Computed values

Crystal & Space group & Method & Remark & Effective mass of electrons [m_e] \\
\hline
Li$_2$YLuS$_4$ & I-4m2, #119 & DFT-PBEsol & - & 0.35 \\
Hg3ZnS2Se2 & Cmm2 & DFT-HSE06 & - & 0.06 \\
BeZnTe$_2$ & Cm, #8 & DFT-r2SCAN & doubtful & 0.41 \\
Al$_3$NP$_2$ & P6$_3$mc, #186 & HLE17 & - & 0.23 \\
ZnMn$_3$Te$_4$ & R3m, #160 & DFT-HSE06 & not the ground state & 0.13 \\
Cs$_2$CaThSe$_4$ & P2/m, #10 & DFT-PBEsol & - & 0.60 \\
LaYPd$_2$O$_5$ & Pm, #6 & WC & - & 1.26 \\
Ba$_2$Nb$_2$O$_7$ & C2/m, #12 & vdW-DF-cx & - & 1.54 \\
KLi$_4$CuO$_2$Se & P4/mmm, #123 & DFT-r2SCAN & - & 0.97 \\
Sc$_2$Se$_2$Te & Immm, #71 & DFT (LDA) & - & 0.56 \\
Cd$_3$ZnTe$_4$ & Pm, #6 & HISS & - & 0.12 \\
SnPbGe$_2$Si$_8$ & P1, #1 & TASK & - & 0.21 \\
ScAlF$_6$ & Fm-3m, #225 & TM & doubtful & 6.35 \\
FrRbK$_2$OI$_2$ & I4mm, #107 & N12 & - & 0.33 \\
MgCdZn$_2$S$_4$ & P3m1, #156 & r2SCAN+D3(BJ) & - & 0.21 \\
Cs3Au3P2 & R-3m & v2-sregTM & - & 0.48 \\